K2NaAgF6 (potassium sodium silver fluoride) [Fm-3m], cell parameters taken from K2NaCuF6 / r2SCAN meta-GGA (remark: doubtful: a missing or small moment may come from starting with too little spin, or none) / wavenumber of the lowest-lying optical phonon at the Brillouin zone centre (negative if imaginary): -84.85 cm-1
Cd2AsI [I-42d] / HSE06 hybrid DFT / calculated energy gap: 1.46 eV
C3Cd2N6Zn [C2/m], P = 16 GPa / DFT (PBEsol) (remark: without LO-TO splitting) / top zone-centre optical mode: 2127 cm-1
Sc2InGaN4 [P3m1] / HSE06 hybrid DFT / calculated energy gap: 2.46 eV